At the r2SCAN level, Al3Si4Sr2 (#64) shows an average interband dielectric loss factor ε″ over the 800–2500 nm band of 33.
At the r2SCAN level, LaNiIrGe2 (P4/nmm) shows an average interband dielectric loss factor ε″ over the 800–2500 nm band of 29.
According to r2SCAN, CGaTa2 (#160) has an average interband dielectric loss factor ε″ over the 800–2500 nm band of 17.
According to r2SCAN, V2B (I4/mcm) has an average interband dielectric loss factor ε″ over the 800–2500 nm band of 37.
According to r2SCAN, CCuMnY2 (#123) has an average interband dielectric loss factor ε″ over the 800–2500 nm band of 24.
According to r2SCAN, Ag4Sn4Sr3 (#71) has an average interband dielectric loss factor ε″ over the 800–2500 nm band of 20.
At the r²SCAN+rVV10 level, La5SbSe4 (#71) shows an average interband dielectric loss factor ε″ over the 800–2500 nm band of 4.1.
At the r2SCAN level, Ag4Cu (#12) shows an average interband dielectric loss factor ε″ over the 800–2500 nm band of 5.1.
According to r2SCAN, Ru3ScTa2 (#123) has an average interband dielectric loss factor ε″ over the 800–2500 nm band of 34.
At the r2SCAN level, As4MgNi3Sr2 (#115) shows an average interband dielectric loss factor ε″ over the 800–2500 nm band of 26.
According to r2SCAN, Ge3SnSr3 (#63) has an average interband dielectric loss factor ε″ over the 800–2500 nm band of 18.
According to r2SCAN, Au3Sb (#62) has an average interband dielectric loss factor ε″ over the 800–2500 nm band of 69.
According to r2SCAN, Ir4La2Si3Sn (#115) has an average interband dielectric loss factor ε″ over the 800–2500 nm band of 29.
According to r2SCAN, YNbCo4B4 (P4/mmm) has an average interband dielectric loss factor ε″ over the 800–2500 nm band of 29.
According to r2SCAN, Au4Cu4In (#87) has an average interband dielectric loss factor ε″ over the 800–2500 nm band of 43.
According to r2SCAN, Au2Nb5 (#139) has an average interband dielectric loss factor ε″ over the 800–2500 nm band of 39.
At the r2SCAN level, Cs2Mg5Sn3 (#139) shows an average interband dielectric loss factor ε″ over the 800–2500 nm band of 6.2.
According to r²SCAN+rVV10, Mg2Bi (P4/nmm) has an average interband dielectric loss factor ε″ over the 800–2500 nm band of 16.
At the r2SCAN level, Ca2PtGe3 (Fmmm) shows an average interband dielectric loss factor ε″ over the 800–2500 nm band of 20.
At the r2SCAN level, NiPtSr2 (#38) shows an average interband dielectric loss factor ε″ over the 800–2500 nm band of 20.
According to r2SCAN, Hf2Pt3 (Cmcm) has an average interband dielectric loss factor ε″ over the 800–2500 nm band of 22.
At the r2SCAN level, AgLaMgZn (#216) shows an average interband dielectric loss factor ε″ over the 800–2500 nm band of 31.
At the r2SCAN level, CaScSi2 (Amm2) shows an average interband dielectric loss factor ε″ over the 800–2500 nm band of 16.
At the r2SCAN level, Sc2AgAu3 (P4mm) shows an average interband dielectric loss factor ε″ over the 800–2500 nm band of 11.